DFT results

Compound; System; Theory; Remark; log10(rate/s⁻¹) per free site from the gas at 1 Torr, 300 °C; log10(rate/s⁻¹) per free site from the gas at 1 Torr, 400 °C; log10(rate/s⁻¹) per free site from the gas at 1 Torr, 500 °C; log10[k(300 °C)/s⁻¹], starting from the adsorbed state; log10[k(400 °C)/s⁻¹], starting from the adsorbed state; log10[k(500 °C)/s⁻¹], starting from the adsorbed state
otherwise H-covered Ge(110); reaction Si3H8(g) → SiH(SiH3)2* + H* (dissociative adsorption) at two bonded surface atoms (bare Ge and bare Ge), 1.36 nm² cell; transition-state theory on r2SCAN+rVV10; this method missed its lab check on barriers; -1.5; -1.2; -0.9; 6.1; 7.0; 7.7